Calculations on β-silver aluminate (under uniaxial strain of +1% in the [010] direction) with DFT (r2SCAN) yield a median optical transition energy of 8.397 eV, a strain energy of 0.378 meV per atom and a uniaxial stress (tension positive) of 1.017 GPa.
With DFT (r2SCAN), we obtain for YbLaH$_{2}$O$_{4}$ (space group Pm, monoclinic) (remark: 4f levels left out) a median optical transition energy of 10.26 eV.
Calculations on AuGaS2 (space group I-42d) (on the lattice of AgGaS2) with DFT (r2SCAN) yield a median optical transition energy of 4.591 eV.
With DFT (r2SCAN), we obtain for Nb$_{2}$ZrCaO$_{8}$ (space group I$\bar{4}$m2, tetragonal) a median optical transition energy of 8.083 eV.
Calculations on CHN (space group I4mm, tetragonal) (at 2 gigapascals) with r²SCAN+D3(BJ) yield a median optical transition energy of 9.281 eV.
Calculations on ordered Mg$_{2}$Zn$_{0.5}$Hg$_{0.5}$As$_{2}$ (space group P3m1, trigonal) (under uniaxial strain of -3% in the [0001] direction) with DFT (r2SCAN) yield a median optical transition energy of 3.588 eV, a strain energy of 5.840 meV per atom and a uniaxial stress (tension positive) of -2.951 GPa.
Calculations on 2H-WTe2 (space group P63/mmc) (-1.5% uniaxial strain along [11-20]) with rev-vdW-DF2 yield a median optical transition energy of 3.344 eV, a strain energy of 2.425 meV per atom and a uniaxial stress (tension positive) of -2.044 GPa.
With rev-vdW-DF2, we obtain for Zr2PtS6 (space group P-31m) (+2% biaxial strain in the (0001) plane, other dimensions held) a median optical transition energy of 3.026 eV, a strain energy of 6.475 meV per atom and an average in-plane normal stress (+ tensile, − compressive) of 2.442 GPa.